Simulation summary

rSCAN gives IrSn2 [Fm-3m] an energy of formation of -0.30 eV per atom.
LDA gives BaPd4O8 [R-3m] (remark: doubtful: it includes the strain energy of another functional's geometry) an energy of formation of -1.06 eV per atom.
PET-MAD-S 1.6 (machine-learned potential) predicts that MgTiGa2 [P4/mmm] has an energy of formation of -0.34 eV per atom.
PBEsol predicts that KAg3HfTe4 [P-43m] has an energy of formation of -0.44 eV per atom.